Crystal  Symmetry  Case  Theory  Root-mean-square displacement of Ge along one axis at 298 K by r2SCAN [Å]
Mg₃₂GeSi₁₅  Im3̄m  element: Ge  r²SCAN, harmonic  0.082